Simulation summary

* clean Pd(111), surface Pd atom (bonded to H and 9 Pd, and to Si of the adsorbate; 0.1 Å above the adsorbate-free surface's top heavy atom) beside reacted SiHCl3 (split into Cl3Si (on Pd) and H (on Pd)), adsorbate coverage of 0.95 per nm²: RPBE ΔSCF on r2SCAN+rVV10 geometries (remark: its lab check passed, but had no case like this; other products may be lower) core-level Pd 3d5/2 binding energy (from the Fermi level, calibrated to one measured line) 335.45 eV, core-level Pd 3d5/2 binding-energy shift (relative to the substrate's own line) 0.37 eV